DFT results

## P-Cu2WS4
HSE06+D3 results
volume: 20.7 Å³/atom

## B1 Ir1 Sr2 (P-3m1), (10-10) facet
DFT-r2SCAN results
surface energy: 0.70 J/m2